First-principles data

According to HSE06 hybrid DFT, a neutral Hf-on-Sc antisite (HfSc) in CaScHf2N4 (space group Imma) (32 atoms/cell) has a density of electronic states g(E) within roughly 0.4 eV on either side of the Fermi level of 0.162 states/eV per atom.